Calculated properties

The neutral Sn self-interstitial in HfSn3S8 (Cm) (24-atom cell, from the pure elements) was studied in optB86b-vdW (remark: doubtful: it includes the strain energy of another functional's geometry), where its defect formation enthalpy ΔHf equals -0.1 eV.

Within PET-MAD-S 1.6 (machine-learned potential), a neutral In antisite on the Ga site (site 2 of 2) in InGa5As6 (P31m) (36-atom cell, from the pure elements) is found to have a defect formation enthalpy ΔHf of 0.3 eV.